Computed values

RPBE//rev-vdW-DF2 run on splitting of surface-bound CH₂N into surface-bound CH₂ and one nitrogen adatom on the (001) face of beta-Mo₂N terminated by molybdenum and nitrogen finished: intrinsic activation energy of the surface step, from the adsorbed reactant = 1.26 eV
r²SCAN+rVV10 run on single Ir atom on unsupported graphene with a six-carbon hole (one ring) functionalized with F, one per rim atom on all 6 rim atoms, in its adsorbed configuration (remark: this method missed its lab check) finished: out-of-plane distance from the center plane of the sheet = 1.84 Å